First-principles data

At the PET-OMat-S (machine-learned potential) level, tetragonal silver copper aluminum oxide AgCu2AlO4 in I-42m shows a frequency of the lowest Γ-point optical mode (negative values denote imaginary frequencies) of 79.93 cm-1. At the SevenNet-l3i5 (machine-learned potential) level, In2Al2P3Sb in Cm shows a frequency of the lowest Γ-point optical mode (negative values denote imaginary frequencies) of 64.91 cm-1.